InGa5P2As4 in Pmm2, neutral phosphorus-on-arsenic antisite (site 3 of 4), 24-atom cell by HSE06 hybrid DFT => computed maximum gap around the Fermi energy 1.480 eV, computed electronic gap between occupied and empty levels 1.480 eV
CsCoS2 in Immm, Cl substituting for S (site 1 of 2), 1 in 16 by PBEsol+DMFT => maximum PM-phase persistent d-shell moment 1.546 μ_B, maximum instantaneous local moment of a d shell 1.919 μ_B
hcp Ru in P63/mmc, neutral Ru vacancy, 36-atom cell, from the pure elements by GGA-PBEsol => defect formation enthalpy ΔHf 3.1 eV
TaRuFeAl in F-43m by r2SCAN meta-GGA => formation enthalpy -0.5 eV atom⁻¹
CdZn3O4 in Pm, indium at the cadmium position (site 2 of 2), 1 in 4 by r2SCAN meta-GGA => length of lattice vector a 5.757 Å, unit-cell parameter b 3.321 Å, c-axis length 10.77 Å, mean distance between the dopant and its 4 nearest neighbours 2.090 Å, change in cell volume per atom 0.538 %
Ag4Zn3 in Cmmm, neutral Ag vacancy (15-fold site), 28-atom cell, Zn-rich by r2SCAN+D4 => defect formation enthalpy ΔHf 0.9 eV
Cu7BiO12 in Im-3, neutral Cu vacancy (4-fold site), 40-atom cell, from the pure elements by GGA-PBEsol => defect formation enthalpy ΔHf 4.5 eV
RbLaW2O8 in C2/m, sulfur at the oxygen position (site 4 of 5), 1 in 16 by DD-RSH-CAM => computed maximum gap around the Fermi energy 4.971 eV, computed electronic gap between occupied and empty levels 4.971 eV
TlSbO4 in Cmmm, (010) surface, 10.8 Å film by MACE-MPA-0 (machine-learned potential) => γ_surf 0.3 J m⁻²
Ti2NbTa2C5 in R-3m, hafnium at the titanium position, 1 in 8 by r2SCAN+D3(BJ)-ATM => substitution energy 0.0 eV
ZnAlSbTe in R3m, (11-20) face, 6.5 Å film by LAK => EA 4.3 eV
Nb4ZnSnC2 in P-6m2, (11-20) face, 6.3 Å film by r2SCAN meta-GGA => γ_surf 2.2 J m⁻²